Computed values

Formula  Symmetry  Functional  R2SCAN gap without the coupling [eV]
C5H6N2O2S  P-1, #2  DFT (r2SCAN)  4.04
AlIn3As4  P-43m, #215  DFT (r2SCAN)  0.77
K2RbBr3  P-3m1, #164  DFT (r2SCAN)  5.07
InScZnTe3  Cmcm, #63  DFT (r2SCAN)  0.81